a free-standing (210) film of 5 cation layers cut from antipolar orthorhombic (Pbca) Hf0.5Zr0.5O2, indexed on a 10.0 × 5.2 × 5.1 Å cell, Hf and Zr in alternate planes, bare; r2SCAN+rVV10 (remark: not checked against measurements); layer-averaged cation Bader charge (cation layer 1, numbered from the side with the higher vacuum level) 2.58 e; layer-averaged cation Bader charge (cation layer 2, numbered from the side with the higher vacuum level) 2.66 e; layer-averaged cation Bader charge (cation layer 3, numbered from the side with the higher vacuum level) 2.67 e; layer-averaged cation Bader charge (cation layer 4, numbered from the side with the higher vacuum level) 2.65 e; layer-averaged cation Bader charge (cation layer 5, numbered from the side with the higher vacuum level) 2.58 e
free-standing (100) slab of polar orthorhombic (Pca21) ZrO2 with 6 cation layers, without surface passivation, polar axis along [001]; r2SCAN+rVV10 (remark: not checked against measurements); mean cation Bader charge QB in cation layer 1 from the surface, averaged over the upper and lower faces 2.60 e; mean cation Bader charge QB in cation layer 2 from the surface, averaged over the upper and lower faces 2.67 e; mean cation Bader charge QB in cation layer 3 from the surface, averaged over the upper and lower faces 2.68 e
free-standing (001) slab of polar orthorhombic (Pca21) HfO2 with 12 cation layers, polar direction c, 26 Å² surface cell with 1 H⁺ attached to the negative face and 1 OH⁻ to the positive face; r2SCAN+rVV10 (remark: not checked against measurements); cation Bader charge averaged over cation layer 1 (layer 1 at the positive polar face) 2.62 e; cation Bader charge averaged over cation layer 2 (layer 1 at the positive polar face) 2.66 e; cation Bader charge averaged over cation layer 3 (layer 1 at the positive polar face) 2.66 e; cation Bader charge averaged over cation layer 4 (layer 1 at the positive polar face) 2.66 e; cation Bader charge averaged over cation layer 5 (layer 1 at the positive polar face) 2.66 e; cation Bader charge averaged over cation layer 6 (layer 1 at the positive polar face) 2.66 e